DFT results

Q: What does r²SCAN give for the Co1 Fe3(210) surface in P4/mmm?
A: The surface energy is 2.77 J/m2.

Task: estimate the r²SCAN result for the (110) surface of Cs4Na2Gd2H3F9 in Pm-3m.
Answer: surface energy 0.35 J/m2

Q: What does HSE give for Bi4Nb10TcTeO36 in P1?
A: The calculated band gap is 2.48 eV.

Task: estimate the r²SCAN result for a neutral Sn-site vacancy (VSn) in ordered Sn0.25Ge0.5Si0.25 in Cmcm (tin chemical potential at its upper limit).
Answer: formation energy 3.38 eV

Q: What does r²SCAN give for As1 Hf4 N4 Te1 in P-6m2?
A: The bulk modulus is 149 GPa.

Q: What does the study of doping limits (r2SCAN, against HSE06's band edges) give for rutile TiO2?
A: The p-type doping limit above the valence-band top is 1.24 eV and the n-type doping limit below the conduction-band bottom is -0.35 eV.

Q: What does r²SCAN give for BiTa3O9 in P-3m1?
A: The mean surface energy of the equilibrium shape is 0.50 J/m², the share of the equilibrium shape on its main form of face is 46 %, the flatness of the equilibrium shape is 2.58, the elongation of the equilibrium shape is 1, the sphericity of the equilibrium shape is 0.80 and the formation energy of a 5 nm particle is -2.646 eV per atom.

Task: estimate the GGA-PBEsol result for the B1 C1 La2(401) surface in C2/m.
Answer: surface energy 0.60 J/m2

Q: What does the study of doping limits (r2SCAN+rVV10, against HSE06's band edges) give for 1T-SnSe2 in P-3m1?
A: The p-type doping limit above the valence-band top is 0.20 eV and the n-type doping limit below the conduction-band bottom is -0.86 eV.

Task: estimate the r2SCAN+rVV10 result for Y2PtTe2 in P-3m1.
Answer: volume 31.5 Å³/atom

Q: What does r²SCAN give for 2H-NaTaS2?
A: The bulk modulus is 76 GPa.

Task: estimate the rev-vdW-DF2 result for the (01-11) surface of SnTe2 in P-3m1.
Answer: surface energy 0.37 J/m2

Q: What does HSE give for CeIn(BO3)2 in R-3?
A: The formation energy is -2.67 eV/atom.

Q: What does r²SCAN give for Ca9W2O9 in I4/mmm?
A: The calculated band gap is 0.00 eV.

Q: What does r2SCAN, against HSE06's band edges give for P on S's site in Li3Cu3Zn2Al6SeS13 in P1?
A: The dopant acceptor level above the valence-band top is 0.40 eV and the defect's deepest level, from the nearer band edge is 0.40 eV.

Q: What does r²SCAN give for the P1 Tc1(011) surface in Pnma?
A: The surface energy is 1.65 J/m2.